Na2Mg5In3 [I4/mmm] / isotropic Eliashberg theory in r²SCAN / superconducting temperature by isotropic Eliashberg theory: 0.0 K
La3Al2 [Imm2, #44], spin-orbit: if heavy / isotropic Eliashberg theory in r²SCAN / superconducting temperature by isotropic Eliashberg theory: 1.1 K
HfVB4 [P6/mmm, #191] / isotropic Eliashberg theory in PBEsol / superconducting temperature by isotropic Eliashberg theory: 0.0 K
Ba3Ag3In [Cmcm, #63] / isotropic Eliashberg theory in r²SCAN / superconducting temperature by isotropic Eliashberg theory: 0.3 K
Sc3MgRu2 [P4/mmm, #123] / isotropic Eliashberg theory in r²SCAN / superconducting temperature by isotropic Eliashberg theory: 0.0 K
Li5CuAl2 [R3m, #160], spin-orbit: if heavy / isotropic Eliashberg theory in r²SCAN / superconducting temperature by isotropic Eliashberg theory: 1.8 K
LaMgAl3 [I-4m2, #119] / isotropic Eliashberg theory in r²SCAN / superconducting temperature by isotropic Eliashberg theory: 0.3 K
La4HgTe3 [Pm-3m] / isotropic Eliashberg theory in r²SCAN / superconducting temperature by isotropic Eliashberg theory: 0.0 K
Ni4CuAl3 [P4/mmm, #123] / isotropic Eliashberg theory in r²SCAN / superconducting temperature by isotropic Eliashberg theory: 0.0 K
Sc2NiPt [Fm-3m, #225], spin-orbit: if heavy / Eliashberg theory (on r²SCAN's linear response, with PBEsol's spin-orbit correction) / superconducting temperature by isotropic Eliashberg theory: 0.2 K / superconducting temperature by anisotropic Eliashberg theory in r2SCAN, with any correction for spin-orbit coupling: 0.2 K / electron-phonon coupling λ: 0.40 / logarithmic mean energy of the phonons that couple in r2SCAN, with any correction for spin-orbit coupling: 9.5 meV / Sommerfeld coefficient γ in r2SCAN, with any correction for spin-orbit coupling: 7.24 mJ/(mol K²) / London penetration depth without defects in r2SCAN, with any correction for spin-orbit coupling: 42 nm
Pb2La4I3 [P-3m1, #164] / isotropic Eliashberg theory in PBEsol / superconducting temperature by isotropic Eliashberg theory: 0.0 K
MgZr8 [Cmcm], spin-orbit: if heavy / isotropic Eliashberg theory in r²SCAN / superconducting temperature by isotropic Eliashberg theory: 2.0 K